## Fe3Ga2 (R-3m), (10-11) surface, 8.3 Å film
PBEsol results
surface energy: 1.9 J/m2

## tetragonal InAg$_2$BS$_4$ (I$\bar{4}$), (100)-oriented surface, film 8.3 angstroms in thickness
SevenNet-l3i5 (machine-learned potential) results
surface energy: 0.5 J/m2

## hexagonal Ag$_5$Pt (P$\bar{6}$2m), (10$\bar{1}$0)-oriented surface, film 12.8 angstroms in thickness
HSE06 results
remark: doubtful: it includes the strain energy of another functional's geometry
surface energy: 0.9 J/m2

## monoclinic Au$_2$Ba$_8$P (C2/m), (110)-oriented surface, film 15.9 angstroms in thickness
HSE06 results
remark: doubtful: it includes the strain energy of another functional's geometry
surface energy: 0.3 J/m2

## monoclinic Mo$_8$Nb$_2$Hf (C2/m), (001)-oriented surface, film 13.7 angstroms in thickness
PBEsol results
surface energy: 3.3 J/m2

## alpha-thorium tetrachloride, (110)-oriented surface, film 9.1 angstroms in thickness
PBEsol results
surface energy: 0.2 J/m2

## orthorhombic sodium carbide (NaC) (Immm), (010)-oriented surface, film 13.5 angstroms in thickness
LDA results
remark: doubtful: it includes the strain energy of another functional's geometry
surface energy: 0.6 J/m2

## TaNb2Mo3 (P4/mmm), (110) surface, 4.5 Å film
HSE06 results
remark: doubtful: it includes the strain energy of another functional's geometry
surface energy: 3.0 J/m2

## orthorhombic CoZrGe (Pnma), (010)-oriented surface, film 7.8 angstroms in thickness
r2SCAN results
surface energy: 2.3 J/m2

## orthorhombic Hg$_2$CdSeTe$_2$ (Imm2), (100)-oriented surface, film 9.0 angstroms in thickness
MACE-MPA-0 (machine-learned potential) results
surface energy: 0.1 J/m2

## orthorhombic ZrSb (Cmcm), (010)-oriented surface, film 5.2 angstroms in thickness
PBEsol results
surface energy: 1.0 J/m2

## SrCu (R-3m), (11-20) surface, 6.4 Å film
r2SCAN results
surface energy: 0.7 J/m2